## NiCoFe2B2 (110) in Fmm2, film 5.3 angstroms in thickness
DFT-PBEsol results
electron work function: 4.63 eV